Computed values

* NaCa2AcO4 in I4/mmm: DFT-HSE06 calculated bandgap energy 4.41 eV
* K4CdF6 in R-3c: DFT-HSE06 calculated bandgap energy 6.83 eV
* V2O5 in P21/c: DFT-HSE06 calculated bandgap energy 3.11 eV [observed: V2O5 (Pmmn): band gap = 2.23 eV]
* Ca3Mg2Al4 in C2/m: DFT-r2SCAN calculated bandgap energy 0.00 eV
* K3La2DyTe6 in C2/m: r2SCAN+rVV10 (remark: 4f levels left out) calculated bandgap energy 1.80 eV
* Co2Ni in Cmcm: DFT-r2SCAN calculated bandgap energy 0.00 eV
* Ru2GeAs in Pmc21: DFT-HSE06 calculated bandgap energy 0.00 eV
* Cs2V4O9 in P42/m: DFT-HSE06 calculated bandgap energy 3.80 eV
* CoAlW2O8 in P-1: r2SCAN+U calculated bandgap energy 1.05 eV
* Sr2Ag2TeSeF2 in P4mm: DFT-r2SCAN calculated bandgap energy 1.51 eV
* RaSrMnAmO6 in F-43m: DFT-HSE06 calculated bandgap energy 2.11 eV
* BaZn3 in Pmmn: DFT-r2SCAN calculated bandgap energy 0.00 eV
* 3R-LiTiS2 in R-3m: DFT-HSE06 calculated bandgap energy 1.53 eV
* RbAtF in I4/mmm: DFT-HSE06 calculated bandgap energy 1.65 eV
* CoV3Sb2(PO4)6 in P1: DFT-HSE06 calculated bandgap energy 1.49 eV
* SrGdCuTe2Se in Cmcm: r2SCAN+rVV10 calculated bandgap energy 0.87 eV
* MgPt2Al2 in Pmmn: DFT-r2SCAN calculated bandgap energy 0.00 eV
* C14H17NO2 in P21: DFT-HSE06 calculated bandgap energy 5.55 eV
* AgUBr5 in C2/c: DFT-HSE06 calculated bandgap energy 3.01 eV
* Mg2CuIn2 in Ibam: DFT-r2SCAN calculated bandgap energy 0.00 eV
* RbAuBr4 in P21/c: DFT-HSE06 calculated bandgap energy 2.44 eV
* Cu6CmO8Cl in Fm-3m: DFT-r2SCAN calculated bandgap energy 0.00 eV
* Sr3Ca3Ru4O14 in P1: DFT-r2SCAN calculated bandgap energy 0.00 eV
* LiRa3IrO6 in C2/c: DFT-r2SCAN calculated bandgap energy 0.39 eV